First-principles data

[r2SCAN+rVV10] CF2 on a fluorinated monoclinic ZrO2(001) slab with 7.5 F in bridging sites per nm², molecularly adsorbed at 0.93 per nm² (remark: not checked against measurements): adsorption energy E_ads (negative = exothermic) = -1.43 eV
[rev-vdW-DF2] TaCl5 adsorbed on I-precovered (6.5 nm⁻²) Si-terminated TaSi2(10-12), slab cell with a surface area of 1.53 nm² (remark: this method missed its lab check on clean surfaces; the surface itself rearranges; an adsorbed state may be short-lived; the search may have missed a lower arrangement of the layer): E_ads (negative if bound) = -0.52 eV
[r2SCAN+rVV10] HNMe2 adsorbed on α-cristobalite SiO2(101) with 4.9 NH2 per nm², molecularly adsorbed at 0.61 per nm² (remark: not checked against measurements; the surface is metastable, as it has a lower form): adsorption energy E_ads (negative = exothermic) = -0.53 eV
[rev-vdW-DF2//r2SCAN+rVV10] Sn(NMe2)4 adsorbed on fluorinated bixbyite Y2O3(111), with 3.1 bridging F per nm², molecularly adsorbed at 0.52 per nm² (remark: not checked against measurements): adsorption energy E_ads (negative = exothermic) = -1.88 eV
[RPBE//rev-vdW-DF2] O2 adsorbed on the (111) surface of Ir precovered with 2.5 Me-amd per nm², 1.61 nm² cell, Me-amd: N,N'-dimethylacetamidinate (remark: the same calculation in rev-vdW-DF2 missed its lab check on clean surfaces; an adsorbed state may be short-lived): E_ads (negative if bound) = -1.18 eV
[HSE06-D3//r2SCAN+rVV10] XeF2 on hydroxylated β-Ga2O3(010) (5.8 terminal and 5.8 bridging OH per nm²), molecularly adsorbed at 0.73 per nm² (remark: not checked against measurements; at best metastable, as a reacted form is lower in r2SCAN+rVV10): adsorption energy E_ads (negative = exothermic) = -0.64 eV
[optB88-vdW//rev-vdW-DF2] Al(dmap)I2 adsorbed on Al-terminated Ni2Al3(10-11), dmap: 1-dimethylamino-2-propoxide (remark: the same calculation in rev-vdW-DF2 missed its lab check; some starts fell apart, so it may be short-lived): E_ads (negative if bound) = -2.18 eV, formation energy with respect to solid Al and gas-phase CH4, H2O, NH3, HI and H2 = -1.73 eV
[rev-vdW-DF2] TaBr5 adsorbed on H-precovered (17.2 nm⁻²) Al-terminated Al3Ta(110), slab cell with a surface area of 1.4 nm² (remark: this method missed its lab check on clean surfaces; the surface itself rearranges; the layer rearranges into a higher form than its reference, and a lower one may exist; it may split as it lands; the search may have missed a lower arrangement of the layer; may include a further rebuilding of the surface): E_ads (negative if bound) = -1.38 eV, weakening of adsorption relative to the clean surface (positive if weaker) = 0.98 eV
[rev-vdW-DF2//r2SCAN+rVV10] trisilylamine adsorbed on fluorinated bixbyite In2O3(111), with 3.4 bridging F per nm², molecularly adsorbed at 0.56 per nm² (remark: not checked against measurements; at best metastable, as a reacted form is lower in r2SCAN+rVV10; a bond of the surface opens): adsorption energy E_ads (negative = exothermic) = -0.83 eV
[r2SCAN+rVV10//rev-vdW-DF2] SiH4 on Si-terminated PtSi(011) (cell axes b < a < c) pre-covered with 17.7 Pt/nm², slab cell with a surface area of 1.58 nm² (remark: the same calculation in rev-vdW-DF2 missed its lab check on clean surfaces; an adsorbed state may be short-lived; it may split as it lands): E_ads (negative if bound) = -0.34 eV, weakening of adsorption relative to the clean surface (positive if weaker) = -0.11 eV
[rev-vdW-DF2] AlH3(N(CH3)3) adsorbed on Al-terminated γ-TiAl(110) precovered with 6.6 I per nm², slab cell with a surface area of 1.37 nm² (remark: this method missed its lab check on clean surfaces; the layer rearranges into a higher form than its reference, and a lower one may exist; it may split as it lands; may include a further rebuilding of the surface): E_ads (negative if bound) = -1.00 eV
[optB88-vdW//rev-vdW-DF2] surface-bound C2H4 on aluminum-terminated NiAl(100) (remark: the same calculation in rev-vdW-DF2 missed its lab check): E_ads (negative if bound) = -1.85 eV, ΔEf [CH4(g)/H2(g) reference] = 0.46 eV
[HSE06-D3//r2SCAN+rVV10] MoO2Cl2 on clean GaSb(110), molecularly adsorbed at 0.63 per nm² (remark: the same calculation in r2SCAN+rVV10 missed its lab check): adsorption energy E_ads (negative = exothermic) = -1.58 eV
[rev-vdW-DF2] RuCl4 adsorbed on Cl-precovered (5.6 nm⁻²) Al-terminated RuAl(100), slab cell with a surface area of 1.07 nm² (remark: this method missed its lab check on clean surfaces; the search may have missed a lower arrangement of the layer): E_ads (negative if bound) = -4.91 eV, weakening of adsorption relative to the clean surface (positive if weaker) = 1.92 eV
[optB88-vdW//rev-vdW-DF2] RhCl(CO)2 on H-precovered Rh(211) (11.2 H/nm²), slab cell with a surface area of 1.07 nm² (remark: the same calculation in rev-vdW-DF2 missed its lab check on clean surfaces): E_ads (negative if bound) = -3.70 eV
[ωB97M-V//r2SCAN+rVV10] CH4 adsorbed on β-Si3N4(0001) with 6.0 Si-H and 6.0 NH per nm², coverage 0.67 per nm², intact (remark: not checked against measurements): adsorption energy E_ads (negative = exothermic) = -0.20 eV
[RPBE-D3//r2SCAN+rVV10] iPrOH adsorbed on bare GaN(10-10), molecularly adsorbed at 1.01 per nm² (remark: not checked against measurements; at best metastable, as a reacted form is lower in r2SCAN+rVV10): adsorption energy E_ads (negative = exothermic) = -1.53 eV
[rev-vdW-DF2] MoOF4 adsorbed on Mo(110) precovered with 14.3 Zn per nm², 1.12 nm² cell (remark: this method missed its lab check on clean surfaces): E_ads (negative if bound) = -1.21 eV
[rev-vdW-DF2] Al(CH3)3 adsorbed on Al/Sc-terminated Al3Sc(111) precovered with 2.5 (MeCp) per nm², slab cell with a surface area of 2.03 nm² (remark: this method missed its lab check on clean surfaces; the surface itself rearranges; may include a further rebuilding of the surface): E_ads (negative if bound) = -0.64 eV
[rev-vdW-DF2//r2SCAN+rVV10] octafluorocyclobutane adsorbed on a free monolayer of WS2, molecularly adsorbed at 0.72 per nm² (remark: not checked against measurements): adsorption energy E_ads (negative = exothermic) = -0.27 eV
[optB88-vdW//rev-vdW-DF2] Ru(acac)2(CO)2 adsorbed on Ru(10-15) precovered with 5.9 Si per nm², 1.69 nm² cell, acac: acetylacetonate (remark: the same calculation in rev-vdW-DF2 missed its lab check on clean surfaces): E_ads (negative if bound) = -1.96 eV
[RPBE-D3//r2SCAN+rVV10] HNMe2 adsorbed on bare monoclinic WO3(001), molecularly adsorbed at 0.92 per nm²: adsorption energy E_ads (negative = exothermic) = -1.31 eV
[rev-vdW-DF2//r2SCAN+rVV10] acetic acid adsorbed on bare zinc-blende ZnS(110), molecularly adsorbed at 0.82 per nm² (remark: the same calculation in r2SCAN+rVV10 missed its lab check): adsorption energy E_ads (negative = exothermic) = -0.91 eV
[ωB97M-V//r2SCAN+rVV10] dicobalt hexacarbonyl tert-butylacetylene adsorbed on bare GaAs(110), molecularly adsorbed at 0.74 per nm² (remark: the same calculation in r2SCAN+rVV10 missed its lab check): adsorption energy E_ads (negative = exothermic) = -0.96 eV